Calculated properties

Compound; Space group; Case; Method; Result
Pt3Ni4; Immm; (010)-layered antiferromagnetic order; r2SCAN; "DOS within ~0.4 eV of EF 1.138 states/eV per atom; largest on-site spin moment 0.893 Bohr magnetons; relative energy E_rel (FM-initialized state taken as zero) 49.46 meV per Ni atom"
NbW2MoS8; Pmm2; strained +3.6% in shear between [001] and [100]; HSE06+D3(BJ); DOS within ~0.4 eV of EF 0.187 states/eV per atom
Hf2FeNi9; P4/mmm; -; HSE06; "DOS within ~0.4 eV of EF 0.191 states/eV per atom; spin polarization P close to the Fermi level -15.46 %; largest on-site spin moment 3.614 Bohr magnetons"
NbSnSi6C4Ge4; Amm2; -; LDA; DOS within ~0.4 eV of EF 0.363 states/eV per atom